Computed values

Q: What does vdW-DF2 give for benzene adsorbed on Ir(111), with a quarter layer of O in fcc hollows (2×2) (adsorbed without dissociation, 0.98/nm²) (remark: not checked against measurements; a bond of the surface opens)?
A: The adsorption energy E_ads (negative = exothermic) is 0.51 eV.

Q: What does rev-vdW-DF2//r²SCAN+rVV10 give for CHF3 adsorbed on bare β-Si3N4(0001) (coverage 0.67 per nm², intact) (remark: not checked against measurements; the surface is metastable, as it has a lower form; at best metastable, as a reacted form is lower in r2SCAN+rVV10)?
A: The adsorption energy E_ads (negative = exothermic) is -0.73 eV.

Task: estimate the HSE06-D3//r²SCAN+rVV10 result for C2H6 on am-HfO2 with a surface OH concentration of 6.7×10¹⁴ cm⁻² (adsorbed without dissociation, 0.84/nm²) (remark: not checked against measurements; one small patch, and a learned potential made the glass).
Answer: adsorption energy E_ads (negative = exothermic) -0.52 eV

Task: estimate the ωB97M-V//r²SCAN+rVV10 result for isobutene adsorbed on α-cristobalite SiO2(101) with 4.9 single silanols per nm² (adsorbed without dissociation, 0.61/nm²) (remark: the same calculation in r2SCAN+rVV10 missed its lab check).
Answer: adsorption energy E_ads (negative = exothermic) -0.52 eV

Q: What does rev-vdW-DF2 give for Hf(MeCp)2Me(OMe) adsorbed on bare Ru(0001) (adsorbed without dissociation, 0.63/nm²) (remark: the same calculation in r2SCAN+rVV10 missed its lab check; partly dissociated, with a bond stretched by over 18%; at best metastable, as a reacted form is lower in r2SCAN+rVV10)?
A: The adsorption energy E_ads (negative = exothermic) is -1.93 eV.

Q: What does RPBE//rev-vdW-DF2 give for Mo((CH3)3CN)2(N(CH3)2)2 adsorbed on Si-terminated tetragonal MoSi2(112) (remark: the same calculation in rev-vdW-DF2 missed its lab check)?
A: The E_ads (negative if bound) is -0.06 eV and the formation energy referenced to solid Mo and gas-phase CH4, NH3 and H2 is 12.93 eV.

Task: estimate the RPBE//rev-vdW-DF2 result for Ti(CH3)2Cp2 adsorbed on Al-terminated Al3Ti(110) (remark: the same calculation in rev-vdW-DF2 missed its lab check; some starts fell apart, so it may be short-lived).
Answer: E_ads (negative if bound) 0.19 eV and formation energy, ΔE_form, using solid Ti, CH4 gas and H2 gas as references 13.51 eV

Q: What does HSE06-D3//r²SCAN+rVV10 give for aniline adsorbed on 4H-SiC(0001), with one OH on each top Si atom (adsorbed without dissociation, 1.02/nm²) (remark: not checked against measurements; an idealized termination)?
A: The adsorption energy E_ads (negative = exothermic) is -0.64 eV.

Task: estimate the r²SCAN+rVV10 result for Zr(NEtMe)4 adsorbed on Si(111), with one CH3 on each top Si atom (adsorbed without dissociation, 0.65/nm²) (remark: not checked against measurements).
Answer: adsorption energy E_ads (negative = exothermic) -0.66 eV

Q: What does RPBE//rev-vdW-DF2 give for HN(CH3)2 adsorbed on Mo/N-terminated β-Mo2N(001) (remark: the same calculation in rev-vdW-DF2 missed its lab check)?
A: The E_ads (negative if bound) is -0.55 eV and the reaction energy to form it from the gases CH4, NH3 and H2 is 1.64 eV.

Task: estimate the ωB97M-V//r²SCAN+rVV10 result for methanol adsorbed on clean Cu2O(111) (adsorbed without dissociation, 0.81/nm²).
Answer: adsorption energy E_ads (negative = exothermic) -1.42 eV

Task: estimate the RPA@PBEsol//r²SCAN+rVV10 result for AlMe2Cl adsorbed on amorphous InGaZnO4 with 6.9 OH per nm² (coverage 0.86 per nm², intact) (remark: not checked against measurements; one small patch, and a learned potential made the glass; counts from the monomer, though the vapour can be largely dimers; the surface is metastable, as it has a lower form; a bond of the surface opens).
Answer: adsorption energy E_ads (negative = exothermic) -2.00 eV

Q: What does rev-vdW-DF2//r²SCAN+rVV10 give for SiMeCl3 adsorbed on hydroxylated α-Al2O3(0001), with 15.3 bridging OH per nm² (coverage 0.73 per nm², intact) (remark: not checked against measurements)?
A: The adsorption energy E_ads (negative = exothermic) is -0.48 eV.

Task: estimate the optB88-vdW//rev-vdW-DF2 result for atomic I adsorbed on Co/Si-terminated CoSi(100) precovered with 7.7 O per nm² (1.17 nm² cell) (remark: the same calculation in rev-vdW-DF2 missed its lab check on clean surfaces; the surface itself rearranges; the layer rearranges into a lower form than its reference; the layer has a lower arrangement that the search missed).
Answer: E_ads (negative if bound) -2.56 eV and change in adsorbate binding energy from the clean surface (positive = weakened, negative = strengthened) 0.12 eV

Task: estimate the HSE06-D3//r²SCAN+rVV10 result for MeSH adsorbed on bare α-MoO3(010) (adsorbed without dissociation, 0.77/nm²) (remark: not checked against measurements; the gap nearly closes, so it's sensitive to the cell and method).
Answer: adsorption energy E_ads (negative = exothermic) -0.32 eV

Q: What does vdW-DF2 give for SiH3(NMe2) adsorbed on TiN(111), with a full layer of NH in the places of the next N (adsorbed without dissociation, 1.08/nm²) (remark: not checked against measurements; an idealized termination)?
A: The adsorption energy E_ads (negative = exothermic) is -0.47 eV.